r2SCAN run on Mg₃Cd₂O₅ [P6₃/mmc, hexagonal] finished: volume = 10.9 Å³/atom
r2SCAN run on TiWN3 [Cm] finished: volume = 9.8 Å³/atom
r2SCAN+U run on Co₄VO₆(PO₄) [C2, monoclinic] finished: volume = 11.3 Å³/atom
r2SCAN+rVV10 run on NbWS5 [Pm] finished: volume = 20.0 Å³/atom
r2SCAN run on CaTiC [P-3m1] finished: volume = 18.1 Å³/atom
r2SCAN+rVV10 run on ZnSi2Bi2 [P1] finished: volume = 25.1 Å³/atom
r2SCAN+rVV10 run on InGa₃Sb₄ [P-42₁m, tetragonal] finished: volume = 29.9 Å³/atom
HSE06 run on KBa2Be2(BC4O12)(CO3)2 [C2] finished: volume = 12.7 Å³/atom
r2SCAN+rVV10 run on AgGa₄P₃Se₂ [P1, triclinic] finished: volume = 21.7 Å³/atom
r2SCAN run on Cu2ZrO3 [P-1] finished: volume = 11.4 Å³/atom
r2SCAN+rVV10 run on NaCuIn₂Te₄ [I-4, tetragonal] finished: volume = 33.4 Å³/atom
r2SCAN run on LaVMn₂ [P2₁/c, monoclinic] finished: volume = 20.4 Å³/atom
r2SCAN+rVV10 run on GaHF₄ [Imma, orthorhombic] finished: volume = 9.2 Å³/atom
r2SCAN run on RbIn₃ [P4/mmm, tetragonal] finished: volume = 44.6 Å³/atom
r2SCAN run on TaNbSi₂N₆ [P2₁, monoclinic] finished: volume = 11.7 Å³/atom
r2SCAN+rVV10 run on Rb₁₂GaGe₄VS₁₈ [Cm, monoclinic] finished: volume = 29.9 Å³/atom